Simulation summary

LDA gives Au$_2$CuAlTe$_4$ in Aem2 a near-Fermi-level density of states (DOS, window half-width ≈ 0.4 eV) of 0.530 states/eV per atom.

r2SCAN predicts that AuCu$_5$ in Pmmn has a near-Fermi-level density of states (DOS, window half-width ≈ 0.4 eV) of 0.303 states/eV per atom.

HSE06 predicts that NbW$_2$Mo$_8$ in C2/m ((010) biaxial strain, ε$_∥$ = -2.4%, ε$_⊥$ = 0) has a near-Fermi-level density of states (DOS, window half-width ≈ 0.4 eV) of 0.394 states/eV per atom, a strain energy E$_s$ of 41.35 meV per atom and a mean in-plane stress (negative in compression) of -18.65 GPa.

HSEsol gives Pt7Ir in Fm-3m a near-Fermi-level density of states (DOS, window half-width ≈ 0.4 eV) of 1.083 states/eV per atom.